First-principles data

r2SCAN run on Li2CdGeS4 (space group Pmn21, no. 31) finished: density = 3.18 g/cm³, energy above competing phases = -11 meV/atom, cohesive energy = 3.49 eV/atom